- (101) face of alpha-cristobalite SiO2 carrying 4.9 hydroxyls per square nanometre as single silanols, C atom (in C6H17N3Zr; bonded to 2 H, N and Zr) of the adsorbed product of the step O-Zr(NMe2)3* + O → O-Zr(NMe2)2(NMeCH2)* + OH (earlier: Zr(NMe2)4 binds at O-H and loses NMe2 as HNMe2), adsorbed at an areal density of 0.61/nm²: HSE06 ΔSCF on r2SCAN+rVV10 geometries (remark: not checked against measurements; the product may have lower forms; less sure, as electrons probably drifted into a level that the hole pulls down) C 1s chemical shift relative to C bonded to 3 H and N in gaseous tetrakis(dimethylamido)zirconium, averaged over 8 such atoms -1.09 eV
- TiN(111), with a full layer of O in the places of the next N, and H on one O in three, C atom (in C11H24HfN3, which has no bond to the surface; bonded to 3 H and N; one of 6 alike) of reacted HfCp(NMe2)3 (turned into C11H24HfN3 (with H from the slab, with no bond to the surface)), coverage 0.62 per nm²: PBEsol ΔSCF on r2SCAN+rVV10 geometries (remark: not checked against measurements; an idealized termination; other products may be lower; the hole is probably overscreened in this small cell; a charge-transfer final state, so the main line may lie higher) work-function-corrected C 1s BE shift (adsorbate-free surface Φ added) relative to C coordinated to 3 H and one N in tris(dimethylamino)cyclopentadienylhafnium vapor -0.05 eV
- OH-terminated m-HfO2(-111) (terminal OH: 2.3 nm⁻², bridging OH: 2.3 nm⁻²), C atom (in C11H19O2; bonded to H and 2 C) of reacted 2,2,6,6-tetramethyl-3,5-heptanedione (enol) (split into C11H19O2 (on Hf) and H (on O)), adsorbed at an areal density of 0.57/nm²: r2SCAN ΔSCF on r2SCAN+rVV10 geometries (remark: not checked against measurements; other products may be lower) core-level C 1s binding-energy shift (relative to C bonded to H and 2 C in gaseous Hthd) -0.43 eV, initial-state part of the C 1s shift (relative to C bonded to H and 2 C in gaseous Hthd) 0.65 eV, final-state (screening) part of the C 1s shift (relative to C bonded to H and 2 C in gaseous Hthd) -1.08 eV
- bare β-Si3N4(0001), C atom (in C3H9Si; bonded to 3 H and Si; C-Si 1.87 Å) of the adsorbed product of the step SiMe3(NMe2) → SiMe3* + NMe2*, coverage 0.67 per nm²: PBEsol ΔSCF on r2SCAN+rVV10 geometries (remark: not checked against measurements; the surface is metastable, as it has a lower form; the product may have lower forms) XPS chemical shift of C 1s with respect to C bonded to 3 H and one Si in gaseous (dimethylamino)trimethylsilane 0.08 eV
- non-crystalline Al2O3 carrying 7.2 OH per nm² of surface, C atom (bonded to 2 H and 2 C; C-C 1.53 to 1.54 Å) of intact adsorbed BuPO3H2, adsorbed at an areal density of 0.45/nm²: HSE06 ΔSCF on r2SCAN+rVV10 geometries (remark: not checked against measurements; one small patch, and a learned potential made the glass; the surface is metastable, as it has a lower form) core-level C 1s binding-energy shift (relative to C bonded to 2 H and 2 C in gaseous BuPO3H2, 1.52 and 1.53 Å from its heavy neighbours) -0.21 eV
- W(110)-(2×1) with 0.5 ML of O in threefold hollow sites, C atom (in C6H14N; bonded to H, N and 2 C; C-N 1.50 Å, C-C 1.53 to 1.54 Å) of the adsorbed product of the step SiH3(NiPr2) → SiH3* + NiPr2*, adsorbed at an areal density of 0.88/nm²: PBEsol ΔSCF on r2SCAN+rVV10 geometries (remark: not checked against measurements; the product may have lower forms) core-level C 1s binding-energy shift (relative to C bonded to H, N and 2 C in gaseous SiH3(NiPr2), after adding the adsorbate-free surface's work function) -1.07 eV
- H/Ru(0001) (1 ML, fcc hollow), C atom (in C8H25N4Ti, which has no bond to the surface; bonded to 3 H and N; one of 8 alike) of reacted Ti(NMe2)4 (turned into C8H25N4Ti (with H from the slab, with no bond to the surface)), adsorbed at an areal density of 0.99/nm²: PBEsol ΔSCF on r2SCAN+rVV10 geometries (remark: not checked against measurements; other products may be lower; the hole is probably overscreened in this small cell; a charge-transfer final state, so the main line may lie higher) core-level C 1s binding-energy shift (relative to C bonded to 3 H and N in gaseous Ti(NMe2)4, a mean over 8 such atoms, after adding the adsorbate-free surface's work function) 0.89 eV
- surface-hydroxylated m-ZrO2(-111) (4.5 OH_br/nm²), C atom (bonded to 3 H and Al; C-Al 1.99 Å) of intact adsorbed AlMe2Cl, adsorbed at an areal density of 0.75/nm²: r2SCAN ΔSCF on r2SCAN+rVV10 geometries (remark: not checked against measurements; partly dissociated, with a bond stretched by over 18%; a bond of the surface opens) C 1s binding energy shift relative to C bonded to 3 H and Al in gas-phase AlMe2Cl -1.89 eV, initial-state term of the C 1s core-level shift versus C with 3 H and Al neighbours in AlMe2Cl vapour -0.55 eV, final-state part of the C 1s binding-energy shift vs. C bonded to 3 H and Al in gas-phase AlMe2Cl -1.34 eV